| Crystal | Space group | Case | Theory | Remark | Result |
|---|---|---|---|---|---|
| rutile GeO₂, clean (110) surface | - | ordered monolayer of the amine C6H7N (R-NH2 → RNH2*, R = phenyl), grafting density 4.2 molecules/nm², 3 per simulation cell | rev-vdW-DF2 | this kind of calculation missed its lab check; sensitive to the slab's thickness; such tilts were far too large; not every molecule is bonded to the surface | mean tilt of the tails from the surface normal 38.7 degrees |
| zircon-type HfSiO₄ | - | antisite Si on the Hf sublattice paired with antisite Si on the Hf sublattice (SiHf–SiHf), lowest-energy structure taken separately for each charge | HSE | the supercell may bias an open shell's anisotropy; it may have changed its form; not checked against measurements | transition level above the valence band top at -2% biaxial strain in the (001) plane (+1/0) 0.447 eV |
| amorphous indium gallium zinc oxide with an atomic ratio of In:Ga:Zn = 1:1:4 | - | O atom (of those within 4 Å) whose 1s level changes most at an O vacancy holding one H (charge +1) | LAK on r2SCAN geometries | such values missed their lab check; a learned potential made the glass; some sites include a lasting rearrangement of the glass | size of the quadrupole coupling C_Q of ¹⁷O (mean over 18 sites) 2.76 MHz; size of the quadrupole coupling C_Q of ¹⁷O (lowest of 18 sites) 1.00 MHz; size of the quadrupole coupling C_Q of ¹⁷O (highest of 18 sites) 5.19 MHz; scatter (1σ) of the size of the quadrupole coupling C_Q of ¹⁷O (over 18 sites) 1.13 MHz; size of the quadrupole coupling C_Q of ¹⁷O (mean over the 4 sites where it's bonded to 1 Ga and 3 Zn) 2.83 MHz; size of the quadrupole coupling C_Q of ¹⁷O (mean over the 4 sites where it's bonded to 2 In and 2 Zn) 2.50 MHz |
| ZrSi2 | Cmcm | S migration by the interstitial mechanism, at rest S takes a site of Si and pushes that atom out, at the highest saddle for diffusion along [100], S next to 4 Si and 3 Zr, host Si displaced off the lattice sites | r²SCAN | - | Bader charge of S -1.18 e; Bader volume of S 19.1 Å³ |